Simulation summary

Sb for Si in plane 1 (site 2, with 2 Ti and 2 Si as neighbours) at a contact of amorphous Ti0.50Si0.50 on Si, sample 10
functional: HSE06+SOC
dopant segregation energy referenced to the bulk: -1.40 eV
ΔΦBn: -0.114 eV

Ge-site Sb impurity in an a-Ti0.33(Si,Ge)0.67 film contacting Si0.5Ge0.5 (site 7 of sample 1, coordination shell of 4 Ti and 2 Ge)
functional: PET-MAD (a learned potential, unrelaxed)
dopant segregation energy referenced to the bulk: -1.21 eV

a-Ti0.50Si0.50/Si (contact sample 20, dopant: Se_Si, plane 2, site 1, NN: 4 Si)
functional: r2SCAN (our DFT code, unrelaxed)
dopant segregation energy referenced to the bulk: -0.733 eV
ΔΦBn: -0.600 eV

a-Ti0.50Si0.50/Si (contact sample 26, dopant: B_Si, plane 4, site 1, NN: 4 Si)
functional: HSE06+SOC
dopant segregation energy referenced to the bulk: -1.00 eV
ΔΦBn: 0.657 eV

B for Si in plane 3 (site 2, with 2 Ge and 2 Si as neighbours) at a contact of amorphous Ti0.62(Si,Ge)0.38 on Si0.5Ge0.5, sample 3
functional: PET-MAD (a learned potential, unrelaxed)
dopant segregation energy referenced to the bulk: 0.166 eV

S-on-Ge defect in atomic layer 2 (site 4, next to 3 Ge and 1 Si atoms) of the Si0.5Ge0.5/amorphous Ti0.50(Si,Ge)0.50 junction, wide sample 3
functional: PET-MAD (a learned potential, unrelaxed)
dopant segregation energy referenced to the bulk: -1.00 eV

aluminum replacing silicon at site 3 (surrounded by 1 Ti and 4 Si) in atomic plane 2 of sample 1 of an amorphous Ti0.62Si0.38 contact on silicon
functional: r2SCAN (VASP, relaxed)
dopant segregation energy referenced to the bulk: -1.07 eV
ΔΦBn: 0.239 eV
V_doped − V_undoped: 3.81 Å³

substitutional Ga on Si site 1 (2 Ge and 2 Si neighbors) in layer 1 of the a-Ti0.50(Si,Ge)0.50/Si0.5Ge0.5 interface (sample 11)
functional: r2SCAN (VASP, relaxed)
dopant segregation energy referenced to the bulk: -0.487 eV
ΔΦBn: 0.597 eV
V_doped − V_undoped: 2.15 Å³

Ga for Si in plane 3 (site 1, with 4 Si as neighbours) at a contact of amorphous Zr0.50Si0.50 on Si, sample 3
functional: r2SCAN (VASP, relaxed, force limit: 0.01)
dopant segregation energy referenced to the bulk: -0.545 eV
ΔΦBn: 0.498 eV
V_doped − V_undoped: -0.414 Å³

substitutional S on Si site 1 (2 Ti and 3 Si neighbours) in plane 1 of the a-Ti0.50Si0.50/Si contact (wide sample 1)
functional: r2SCAN (VASP, unrelaxed)
dopant segregation energy referenced to the bulk: -2.66 eV
ΔΦBn: -0.0828 eV

Sb for Si in plane 1 (site 3, with 3 Co and 2 Si as neighbours) at a contact of amorphous Co0.50Si0.50 on Si, sample 4
functional: r2SCAN (VASP, relaxed)
dopant segregation energy referenced to the bulk: -0.561 eV
ΔΦBn: -0.177 eV
V_doped − V_undoped: 6.06 Å³

Sn-on-Ge defect in atomic layer 4 (site 5, next to 1 Ge and 3 Si atoms) of the Si0.5Ge0.5/amorphous Ti0.50(Si,Ge)0.50 junction, wide sample 3
functional: r2SCAN (VASP, relaxed)
dopant segregation energy referenced to the bulk: 0.0384 eV
ΔΦBn: -0.00802 eV
V_doped − V_undoped: 5.30 Å³